Calculated properties

InAl3P4 [P-43m], Br on P's site, an ordered alloy
functional: DD-RSH-CAM
remark: this charge state isn't settled
nearest-neighbour distance d_NN of Br (neighbour: Al), charge +2: 2.70 Å
Br dopant offset from the lattice site at q = +2: 0.01 Å
nearest-neighbour distance d_NN of Br (neighbour: Al), charge +1: 2.65 Å
Br dopant offset from the lattice site at q = +1: 0.00 Å
nearest-neighbour distance d_NN of Br (neighbour: Al), charge 0: 2.44 Å
Br dopant offset from the lattice site at q = 0: 0.94 Å